First-principles data

formula	symmetry	system	functional	remark	result
HfSiO$_{4}$	I4$_{1}$/amd	N$_{O}$ center	HSE06	a further charge may be stable; the carriers may be the host's own; a charge may not be stable; not checked against measurements	most positive stable charge 5 e
amorphous InGaO_x (In/Ga = 1/5)	-	O atom (neighbours Ga at 1.81 Å (which has 5 O), Ga at 1.84 Å (4 O), Ga at 2.31 Å (6 O)), undefected host, quenched structure no. 2, broadening width 1 eV, energies corrected to reproduce the experimental peak in ZnO	LAK with a full core hole on r2SCAN geometries	not checked against measurements; a learned potential made the glass	O K-edge absorption cross section at the 1st of 2 peaks 0.97 Mb; σ$_{peak}$ (O K-edge, 2nd of 2 peaks) 0.92 Mb
amorphous In-Zn oxide (In:Zn = 1:1)	-	Zn atom (bonded to 4 O; 3.18 Å from the defect) at interstitial H (charge -1; as a hydroxyl; nearest metals Zn at 2.5 Å, Zn at 2.6 Å, Zn at 2.7 Å, In at 2.9 Å and Zn at 3.2 Å)	LAK on r2SCAN geometries	such values missed their lab check; a learned potential made the glass; it may ionize in a larger cell; metals trap two of the electrons, and in HSE06 such forms are almost never as stable as charge +1	⁶⁷Zn quadrupole coupling C_Q (eQV_zz/h) 20.2 MHz
zinc blende AlN with Be on 12.5% of the cation sites and Sn on 12.5% of the cation sites	-	stress-free, one quasi-random Al36Be6Sn6N48 cell	r2SCAN	not checked against measurements	E − E$_{wz}$ 4.8 meV per formula unit